Calculated properties

crystal & method & stretched N-H bond length in the TS geometry (bond breaking) [angstrom] & TS imaginary mode frequency with a frozen slab (absolute value) [cm⁻¹] & net adsorbate charge at the transition state from Bader analysis [e] & ZPE correction to the forward barrier [eV] \\
\hline
dissociation of adsorbed CNH$_{2}$ into CNH* and H* on Si-terminated Mo$_{5}$Si$_{3}$(110) & rev-vdW-DF2 & 1.57 & 1109 & -1.42 & -0.20 \\